DFT results

Co2Pd2Pt (space group Immm) / r2SCAN / net magnetization: 0.89 T / spin polarisation at the Fermi level: -62 %
Mg2Co12B7 (space group Pm) / r2SCAN / net magnetization: 0.21 T / spin polarisation at the Fermi level: -10 %
Sc3In (space group Pmmn) / r2SCAN / net magnetization: 0.24 T / spin polarisation at the Fermi level: 18 %; vs observed: Sc3In (P63/mmc): saturation moment per atom = 0.05 μB
Sc3FeAg (space group P21/m) / r2SCAN / net magnetization: 0.043 T / spin polarisation at the Fermi level: -44 %
LuTiGe (space group P4/nmm) / r2SCAN / net magnetization: 0.10 T / spin polarisation at the Fermi level: -33 %
Tl2BaNp3O12 (space group C2/m) / r²SCAN+U / net magnetization: 0.036 T
Ba3ScTi2O8 (space group P-3m1) / r²SCAN+U / net magnetization: 0.052 T / spin polarisation at the Fermi level: 99 %
Ni5RuPt6 (space group Immm) / r2SCAN / net magnetization: 0.58 T / spin polarisation at the Fermi level: -37 %
CoMn(PO4)2 (space group P1) / r²SCAN+U / net magnetization: 0.17 T
Ce4C2IBr4 (space group C2/m) / r²SCAN+rVV10 / net magnetization: 0.010 T / spin polarisation at the Fermi level: 27 %
Ca2MgSbO6 (space group P21/c) / r2SCAN / net magnetization: 0.097 T / spin polarisation at the Fermi level: -100 %
CoCr4Te8 (space group P-3m1) / r2SCAN / net magnetization: 0.41 T / spin polarisation at the Fermi level: 46 %
Y3WC3 (space group Cmcm) / r2SCAN / net magnetization: 0.048 T / spin polarisation at the Fermi level: 18 %
CaSc2Mg (space group P4mm) / r2SCAN / net magnetization: 0.13 T / spin polarisation at the Fermi level: -19 %
K3AcPu2O9 (space group P3m1) / r2SCAN / net magnetization: 0.091 T
Sc3ZrSn2 (space group Cmmm) / r2SCAN / net magnetization: 0.19 T / spin polarisation at the Fermi level: 24 %